| Crystal | System | Functional | Remark | ΔE_removal at the most favorable site found, with any ligands drawn from the surface [eV] |
|---|---|---|---|---|
| initially bare Si(111), with adatoms and rest atoms (2×2), after adsorbing 3.9 H per nm² | removal of one surface atom as SiH4(g), 1.53 nm² cell | r2SCAN+rVV10 | not checked against measurements; an upper bound | 4.45 |